DFT results

| formula | space group | system | theory | remark | result |
|---|---|---|---|---|---|
| Ac4Se3STe2 | Cm | - | PBEsol | - | E_f -1.9 eV/atom |
| monoclinic intermetallic CoAuBi3 | P21/m | under biaxial strain of +2% in the (001) plane, other dimensions fixed | r2SCAN | without LO-TO splitting | highest phonon wavenumber at q = 0 (without LO–TO splitting) 218 cm^-1 |
| WC-type MoP | - | under biaxial strain of +3% in the (11-20) plane, other dimensions fixed | PET-OMat-S (machine-learned potential) | - | lowest zone-center optical phonon frequency (negative if imaginary) 309.1 cm^-1 |
| NaRa2O6I | Fm-3m | - | PBEsol | without LO-TO splitting | highest phonon wavenumber at q = 0 (without LO–TO splitting) 686 cm^-1 |
| orthorhombic B4P3Sb | Amm2 | - | r2SCAN | - | unit-cell edge length a 3.331 angstrom; lattice parameter b 6.683 angstrom; unit cell dimension c 9.470 angstrom; density 4.063 g/cm3; average nearest-neighbor distance 1.991 angstrom; d_min(Sb–first shell) 2.149 angstrom |
| hexagonal intermetallic Hf2Ta2Al3 | P6/mmm | - | PET-OMat-S (machine-learned potential) | - | elastic constant C44 82.76 GPa; polycrystalline Poisson's ratio ν (Hill average) 0.238; polycrystalline longitudinal sound velocity 4.929 km/s; transverse sound velocity v_t of the polycrystalline aggregate 2.889 km/s; θ_D from the mean sound velocity 365.2 K |
| Ga2AlBP4 | P3m1 | +1.5% biaxial strain in the (10-10) plane | DSH | - | calculated direct band gap 1.386 eV |
| hexagonal intermetallic ZrNiSn | P63mc | - | MACE-MPA-0 (machine-learned potential) | - | lowest zone-center optical phonon frequency (negative if imaginary) 111.2 cm^-1 |